Computed values

formula; space group; case; functional; remark; result
reaction Ni(dmap)2* → Ni(CH3N(CH3)CH2C(CH3)O)(dmap)* + H* on Al/Ni-terminated NiAl(110) precovered with 11.0 H per nm²; -; 1.64 nm² cell, dmap: 1-dimethylamino-2-propoxide; harmonic transition-state theory on rev-vdW-DF2; "this method missed its lab check on clean surfaces' barriers; the saddle has no imaginary mode on a rigid slab; may be too fast, as any rise to the separated fragments isn't counted"; "log₁₀ of the forward rate constant k_f (s⁻¹) at 200 °C -4.1; log₁₀ of the forward rate constant k_f (s⁻¹) at 300 °C -1.3; log₁₀ of the forward rate constant k_f (s⁻¹) at 400 °C 0.6"
reaction Zr(N(CH3)2)3(Cp)* + H* → Zr(N(CH3)2)2(Cp)* + HN(CH3)2* on Si-terminated ZrSi2(021) (axes c < a < b); -; -; optB88-vdW//rev-vdW-DF2; "the same calculation in rev-vdW-DF2 missed its lab check; the saddle is only one stage's, and another may be higher; DFT didn't follow the whole path"; reaction barrier referenced to the separately adsorbed reactants 1.28 eV
amorphous phase of In-Ga-Zn-O with 3:2:1 cation stoichiometry; -; "O atom (bonded to 1 In and 2 Ga; 3.73 Å from the defect) at an O vacancy holding one H (charge -1; as H on metal; the missing O was bonded to 1 In, 1 Ga and 1 Zn; nearest metals In at 1.9 Å, Ga at 2.0 Å, Zn at 2.4 Å, In at 2.5 Å and Ga at 3.0 Å)"; LAK on r2SCAN geometries; "such values missed their lab check; a learned potential made the glass; it may ionize in a larger cell; metals trap two of the electrons, and in HSE06 such forms are almost never as stable as charge +1; includes a lasting rearrangement of the glass"; ¹⁷O quadrupole coupling C_Q (eQV_zz/h) 4.72 MHz
hexagonal SiC; P6_3mc, hexagonal; Cl substituting for C at an a-type threading edge dislocation (TED), 4H polytype, b = 1/3⟨11-20⟩, line direction [0001], slip plane (1-100), lowest-energy core found, defect spacing 10.1 Å along the line; r2SCAN; "this method missed its lab check in Si; may not be converged with the cell's size; a better reconstructed core would probably bind less"; "binding energy to the dislocation (positive = attractive) for a mid-gap Fermi level, charge state +1 at the core and +3 in the bulk 6.16 eV; dislocation binding energy of the defect with charge +2, positive if attractive 5.58 eV; dislocation binding energy of the defect with charge +1, positive if attractive 6.76 eV"
amorphous indium gallium oxide with an atomic In:Ga ratio of 1:2; -; "Ga atom (bonded to 4 O; 2.60 Å from the defect) at interstitial H (charge -1; as a hydroxyl; nearest metals Ga at 2.4 Å, Ga at 2.5 Å, Ga at 2.6 Å, Ga at 2.6 Å and In at 2.8 Å)"; r2SCAN; "such values missed their lab check; a learned potential made the glass; metals trap two of the electrons, and in HSE06 such forms are almost never as stable as charge +1; includes a lasting rearrangement of the glass"; "C_Q (e²qQ/h) of ⁷¹Ga -23.0 MHz; quadrupolar asymmetry parameter η_Q 0.82"
isolated Co adatom at the A step of stepped Mg(0001) (square microfacet); -; -; transition-state theory on PBEsol with r2SCAN+rVV10's prefactor; "the same calculation in r2SCAN+rVV10 missed its lab check on barriers; the adatom is metastable, as it's lower once it enters or rearranges the surface"; "hopping rate per path along the step edge, at its foot, at 25 °C 2.8 s⁻¹; hopping rate per path along the step edge, at its foot, at 100 °C 780 s⁻¹; hopping rate per path along the step edge, at its foot, at 250 °C 470000 s⁻¹; hopping rate per path along the step edge, at its foot, at 400 °C 1.6e+07 s⁻¹"
gas-phase protolysis Rh(EtCp)(chd) + PH3 → Rh(PH2)(chd) + EtCpH; -; EtCpH: 1-ethylcyclopentadiene, chd: 1,3-cyclohexadiene; ωB97X-D3(BJ); -; "bond length r(Rh–C) (reactant 1, reacting bond) 2.21 Å; Mayer bond index for the Rh-C bond that reacts in the first reactant 1.84; q_Hirshfeld(Rh) in the first reactant 0.33 e; internuclear distance of the reacting H–P bond in the second reactant 1.42 Å; second-reactant Mayer bond order for the H–P bond that undergoes reaction 0.98"
cubic Mo; Im-3m, cubic; random substitution of molybdenum by iodine, mean over directions with stationary atoms, 6.0 defects for every 100 sites of the host lattice; r2SCAN + Kubo-Greenwood on PBEsol geometries; -; "residual resistivity ρ_0 50.2 uOhm cm; concentration-normalised residual resistivity of the defects 8.4 μΩ cm per % of sites"